DFT results

Hf$_{2}$Rh in I4/mcm was studied in MACE-MPA-0 (machine-learned potential), where its volume equals 19.5 Å³/atom.